Computed values

Q: What does HSE06 on r2SCAN geometries give for an O atom (bonded to 3 In and 1 Ga at 1.92 to 2.27 Å) in InGaZnO4 in a low-density amorphous state at 5.53 g/cm³ (pristine structure from quench run 3) (remark: such values missed their lab check; a learned potential made the glass)?
A: The quadrupole coupling C_Q of ¹⁷O is 1.48 MHz.